DFT results

Calculations on C<sub>8</sub>H<sub>8</sub>Cl<sub>3</sub>N<sub>3</sub>O<sub>4</sub>S<sub>2</sub> (P-1, No. 2) with r²SCAN+rVV10 yield an energy above hull of 288 meV/atom, a cohesive energy of 4.48 eV/atom and a density of 1.91 g/cm³.